Si(111), with one CH3 on each top Si atom, recoil ejection of Si(CH3) from the surface, T = 0 K, supercell area 1.15 nm², outward normal recoil of the whole Si(CH₃) species, with its Si atom 2.30 Å deeper than the topmost atom and 3 Si–Si bonds to the surface by PBEsol on r²SCAN geometries (remark: the same calculation in r2SCAN missed its lab check on differences between elements' cohesive energies) => frozen-atom removal energy (to take neutral Si(CH3) far away with every atom frozen) 6.49 eV